B3PW91 gives neutral S(Sn) (next to 6 S) in S₃SeSnZr (C2/m) (24-atom cell) a calculated widest DOS gap near the Fermi level E_F of 1.199 eV and a calculated HOMO-LUMO energy gap ΔE_HL of 1.199 eV.

HSE06 hybrid DFT predicts that Si(Bi) in BiNSr₂Zn (P2₁/m) (1 in 6) has a calculated widest DOS gap near the Fermi level E_F of 0.415 eV and a calculated HOMO-LUMO energy gap ΔE_HL of 0.000 eV.

MS0 predicts that B(C) in rubidium carbodiimide (C2/m) (1 in 7) has a calculated widest DOS gap near the Fermi level E_F of 2.348 eV and a calculated HOMO-LUMO energy gap ΔE_HL of 1.045 eV.

vdW-DF3-opt1 predicts that Te substituting for Zr in ZrS3 (P21/m) (1 in 8) has a calculated widest DOS gap near the Fermi level E_F of 1.055 eV and a calculated HOMO-LUMO energy gap ΔE_HL of 1.055 eV. In experiments on undoped ZrS3 (monoclinic, P21/m), the optical gap is 2.17 eV (single crystal, optical transmission).

HISS+SOC gives neutral Vac(Se) in ordered MgSe₀.₅Te₀.₅ (R3m) (52-atom cell) a calculated widest DOS gap near the Fermi level E_F of 2.284 eV and a calculated HOMO-LUMO energy gap ΔE_HL of 2.284 eV.

r²SCAN50 predicts that P(O) (site 6 of 6) in ordered SrHf₀.₇₅Zr₀.₂₅O₃ (P-1) (1 in 24) (remark: doubtful) has a calculated widest DOS gap near the Fermi level E_F of 4.514 eV.

RS-DDH predicts that W(Cu) in Cu₂MgS₄Si (Pmn2₁) (1 in 8) (remark: doubtful) has a calculated widest DOS gap near the Fermi level E_F of 1.260 eV. Measurements on undoped Cu2MgS4Si (orthorhombic, Pmn21) find a band gap of 3.2 eV.

DD-r²SCANH predicts that BaClNSr (R3m) has a calculated widest DOS gap near the Fermi level E_F of 3.172 eV and a calculated HOMO-LUMO energy gap ΔE_HL of 3.172 eV.